Calculations on the (11-20) surface of Cu3Al4 [R-3m] (7.0 Å film) with GGA-PBEsol yield a γ$_{surf}$ of 1.29 J/m2.
Calculations on the (100) surface of RuAl8 [I4/mmm] (12.6 Å film) with LDA (remark: doubtful: it includes the strain energy of another functional's geometry) yield a γ$_{surf}$ of 1.27 J/m2.
With SevenNet-l3i5 (machine-learned potential), we obtain for the (100) facet of BaIrRhB$_{2}$ (barium iridium rhodium boride) [#119] (7.8 Å thick layer) a γ$_{surf}$ of 1.19 J/m2.
Calculations on the (110) facet of intermetallic MgSc$_{3}$Ru$_{2}$ [#123] (4.5 Å thick layer) with r²SCAN+D3(BJ)-ATM yield a γ$_{surf}$ of 1.77 J/m2.
Calculations on the (010) surface of Zr2Ta3Ge4 [P21/c] (6.9 Å film) with HSE (remark: doubtful: it includes the strain energy of another functional's geometry) yield a γ$_{surf}$ of 2.34 J/m2.
Calculations on the (010) facet of intermetallic La$_{8}$Ag$_{2}$Al [#12] (7.7 Å thick layer) with HISS (remark: doubtful: it includes the strain energy of another functional's geometry) yield a γ$_{surf}$ of 0.83 J/m2.
With r²SCAN+SOC, we obtain for the (010) facet of MgCu$_{2}$SiSe$_{3}$Te [#8] (8.2 Å thick layer) a γ$_{surf}$ of 0.53 J/m2.
Calculations on the (0001) facet of elemental bismuth [#194] (10.4 Å thick layer) with GAM yield a γ$_{surf}$ of 0.31 J/m2. In experiments on Bi (phase not stated), the mean surface energy is 0.55 J/m² (523 K).
With LDA, we obtain for the (101) facet of intermetallic Pt$_{3}$Ga [#140] (11.2 Å thick layer) (remark: doubtful: it includes the strain energy of another functional's geometry) a γ$_{surf}$ of 1.93 J/m2.
With HSE, we obtain for the (100) facet of Y$_{4}$Al$_{2}$O (yttrium aluminum oxide) [#139] (9.1 Å thick layer) (remark: doubtful: it includes the strain energy of another functional's geometry) a γ$_{surf}$ of 1.16 J/m2.
Calculations on the (311) facet of L12 TiIr$_{3}$ (6.9 Å thick layer) with r²SCAN yield a γ$_{surf}$ of 3.26 J/m2.
Calculations on the (010) surface of Ba3LaO4 [C2/m] (5.7 Å film) with vdW-DF-cx (remark: doubtful: it includes the strain energy of another functional's geometry) yield a γ$_{surf}$ of 1.26 J/m2.
Calculations on the (100) facet of InGaNSb [#31] (5.7 Å thick layer) with MACE-MPA-0 (machine-learned potential) yield a γ$_{surf}$ of 0.38 J/m2.
With PET-OMat-S (machine-learned potential), we obtain for the (110) facet of intermetallic Pt$_{4}$Ni$_{4}$Ga [#139] (11.1 Å thick layer) a γ$_{surf}$ of 1.91 J/m2.
With r²SCAN, we obtain for the (100) facet of BaAgCuSb$_{2}$ (barium silver copper antimonide) [#129] (7.1 Å thick layer) a γ$_{surf}$ of 0.63 J/m2.
Calculations on the (001) facet of intermetallic YCoAl$_{2}$ [#63] (14.0 Å thick layer) with HSE (remark: doubtful: it includes the strain energy of another functional's geometry) yield a γ$_{surf}$ of 1.67 J/m2.
With HSE, we obtain for the (100) facet of MgGa$_{2}$SiN$_{4}$ [#121] (6.8 Å thick layer) (remark: doubtful: it includes the strain energy of another functional's geometry) a γ$_{surf}$ of 3.50 J/m2.
Calculations on the (010) facet of La$_{2}$Cu$_{2}$O$_{5}$ (lanthanum copper oxide) [#55] (5.2 Å thick layer) with GGA-PBEsol yield a γ$_{surf}$ of 0.66 J/m2.
With HSE, we obtain for the (010) facet of Ba$_{2}$Se$_{3}$ (barium selenide) [#2] (14.7 Å thick layer) a γ$_{surf}$ of 0.39 J/m2.
With HSEsol, we obtain for the (10-11) surface of Cr2Pd2C [R-3m] (4.8 Å film) (remark: doubtful: it includes the strain energy of another functional's geometry) a γ$_{surf}$ of 0.98 J/m2.
Calculations on the (010) surface of PbSnS2 [C2/m] (16.4 Å film) with GGA-PBEsol (remark: doubtful: the cells may differ in a second way, such as a distortion that only some of them made, so their differences needn't come from the stated change) yield a γ$_{surf}$ of 0.36 J/m2.
With HSE, we obtain for the (0001) surface of InSn3 [P63/mmc] (10.9 Å film) (remark: doubtful: it includes the strain energy of another functional's geometry) a γ$_{surf}$ of 0.33 J/m2.
Calculations on the (100) facet of intermetallic MoNi$_{8}$ [#139] (11.2 Å thick layer) with EAM (force field) yield a γ$_{surf}$ of 1.95 J/m2.
Calculations on the (100) facet of CaAu$_{2}$Si$_{2}$ (calcium gold silicide) [#139] (12.9 Å thick layer) with r²SCAN+SOC (remark: doubtful: it includes the strain energy of another functional's geometry) yield a γ$_{surf}$ of 0.99 J/m2.
Calculations on the (110) facet of intermetallic Sc$_{2}$RuBi [#123] (4.6 Å thick layer) with GGA-PBEsol yield a γ$_{surf}$ of 1.26 J/m2.
Calculations on the (101) facet of Hf$_{2}$CN [#141] (8.1 Å thick layer) with HSE (remark: doubtful: it includes the strain energy of another functional's geometry) yield a γ$_{surf}$ of 2.38 J/m2.
With vdW-DF-C09, we obtain for the (110) facet of intermetallic AgCu$_{2}$ [#139] (3.8 Å thick layer) a γ$_{surf}$ of 1.83 J/m2.
With r²SCAN+D4, we obtain for the (10$\bar{1}$1) facet of trisodium bismuthide [#165] (10.3 Å thick layer) a γ$_{surf}$ of 0.48 J/m2.
Calculations on the (100) surface of rutile VO2 [P42/mnm] (9.1 Å film) with LDA (remark: doubtful: it includes the strain energy of another functional's geometry) yield a γ$_{surf}$ of 1.04 J/m2.
With MACE-MPA-0 (machine-learned potential), we obtain for the (110) facet of MoNiB$_{2}$ (molybdenum nickel boride) [#11] (11.6 Å thick layer) a γ$_{surf}$ of 2.77 J/m2.
With r²SCAN+SOC, we obtain for the (010) facet of intermetallic TiTaAl$_{4}$ [#63] (12.2 Å thick layer) a γ$_{surf}$ of 1.87 J/m2.
Calculations on the (11-20) surface of BaMgAgGa [R3m] (9.4 Å film) with r²SCAN (remark: doubtful: it includes the strain energy of another functional's geometry) yield a γ$_{surf}$ of 0.64 J/m2.